First-principles data

intermetallic CsHg8(110) [I4/mmm] by r2SCAN meta-GGA → E_surf 0.17 J m-2
TaMoO4 (tantalum molybdenum oxide) [Cmmm], (010) slab by r2SCAN meta-GGA → E_surf 0.89 J m-2